## monoclinic HfO2 (P21/c), hafnium-site nickel (NiHf), charge +1, spin 1/2, about C1 symmetry, nucleus: O with 3 Hf at 2.03 to 2.16 Å, 3.01 Å from the atom with the most spin
r2SCAN on HSE06 geometries results
remark: a lower, rearranged state exists; the ground state is unsure
¹⁷O CQ: -1.06 MHz
net unpaired spin inside the atomic Voronoi polyhedron: 0.026 electrons

## wurtzite ZnO (P63mc), defect pair of oxygen-site nitrogen and a zinc vacancy (NO–VZn), charge +1, spin 1, about C1 symmetry, nucleus: O with 4 Zn at 1.93 to 2.00 Å, 3.18 Å from the atom with the most spin
r2SCAN on HSE06 geometries results
¹⁷O CQ: -0.59 MHz
net unpaired spin inside the atomic Voronoi polyhedron: 0.018 electrons

## quartz (SiO2) (P3221), defect pair of an oxygen interstitial and an oxygen interstitial (O_i–O_i), charge +1, spin 1/2, about C2 symmetry, nucleus: O with 2 Si at 1.64 Å, 2.08 Å from the atom with the most spin, mean of 2 alike
DD-PBE0 on HSE06 geometries results
remark: the sign means little, as η is near 1
¹⁷O CQ: -5.25 MHz

## alpha-Al2O3 (R-3c), aluminum vacancy (VAl), charge +3, spin 2, about C1 symmetry, nucleus: O with 4 Al at 1.88 to 2.03 Å, 2.47 Å from the atom with the most spin
r2SCAN on HSE06 geometries results
remark: a lower, rearranged state exists; the state is in doubt; the ground state is unsure
¹⁷O CQ: -1.48 MHz
net unpaired spin inside the atomic Voronoi polyhedron: 0.181 electrons

## ZnGaInO4 (P2/m), oxygen interstitial (O_i), Ga and Zn ordered in rows, charge -1, spin 1/2, about Cs symmetry, nucleus: O with 1 Ga at 1.92 Å, 2 Zn at 1.95 to 1.96 Å and 1 O at 2.08 Å, part of the defect and with the most spin
r2SCAN on HSE06 geometries results
remark: this charge is never the stable one; the state is in doubt
¹⁷O CQ: -6.38 MHz
net unpaired spin inside the atomic Voronoi polyhedron: 0.478 electrons

## monoclinic Ga2O3, defect pair of oxygen-site carbon and oxygen-site carbon (CO–CO), charge -1, spin 1/2, on the O site with 3 Ga at a mean 1.87 Å and the O site with 3 Ga at a mean 1.87 Å, about C2h symmetry, nucleus: O with 3 Ga at 1.85 to 1.94 Å, 3.39 Å from the atom with the most spin, mean of 4 alike
r2SCAN on HSE06 geometries results
¹⁷O CQ: 5.14 MHz
net unpaired spin inside the atomic Voronoi polyhedron: 0.008 electrons

## hexagonal La2O3 (P-3m1), vacancy of O next to interstitial H, charge -2, spin 3/2, on the O site with 4 La at a mean 2.39 Å, about C3v symmetry, nucleus: O with 4 La at 2.33 to 2.43 Å, 4.65 Å from the atom with the most spin, mean of 6 alike
r2SCAN on HSE06 geometries results
remark: the ground state is unsure
¹⁷O CQ: 0.59 MHz
net unpaired spin inside the atomic Voronoi polyhedron: 0.041 electrons

## rutile TiO2 (P42/mnm), titanium-site iron (FeTi), charge +1, spin 3/2, about C2v symmetry, nucleus: O with 3 Ti at 1.92 to 2.03 Å, 3.54 Å from the atom with the most spin, mean of 2 alike
DD-PBE0 on HSE06 geometries results
remark: this charge is never the stable one; the ground state is unsure; the sign means little, as η is near 1
¹⁷O CQ: -1.46 MHz

## ordered Hf0.5Zr0.5O2 (Pc), nitrogen interstitial defect (N_i), polar orthorhombic phase, Hf and Zr in alternate (001) planes, charge 0, spin 1/2, about C1 symmetry, nucleus: O with 2 Zr at 2.01 to 2.22 Å and 1 Hf at 2.14 Å, 2.53 Å from the atom with the most spin
r2SCAN on HSE06 geometries results
remark: the sign means little, as η is near 1
¹⁷O CQ: 1.43 MHz

## bixbyite In2O3, defect pair of oxygen-site nitrogen and a hydrogen interstitial defect (N_O–H_i), charge +1, spin 1/2, about C1 symmetry, nucleus: O with 4 In at 2.12 to 2.23 Å, 2.89 Å from the atom with the most spin
PBEsol on HSE06 geometries results
remark: this charge is never the stable one; the sign means little, as η is near 1
¹⁷O CQ: -2.19 MHz

## zircon-type HfSiO4, oxygen-site fluorine (FO), charge 0, spin 1/2, about Cs symmetry, nucleus: O with 1 Si at 1.61 Å and 2 Hf at 2.17 Å, 1.61 Å from the atom with the most spin
r2SCAN on HSE06 geometries results
remark: this charge is never the stable one; the sign means little, as η is near 1
¹⁷O CQ: 2.49 MHz

## rock-salt MgO, magnesium vacancy (VMg), charge -1, spin 1/2, about C4v symmetry, nucleus: O with 5 Mg at 1.99 to 2.06 Å, 3.06 Å from the atom with the most spin, mean of 4 alike
r2SCAN on HSE06 geometries results
remark: HSE06, which gave the structure, may spread the hole too far
¹⁷O CQ: 0.96 MHz
net unpaired spin inside the atomic Voronoi polyhedron: 0.048 electrons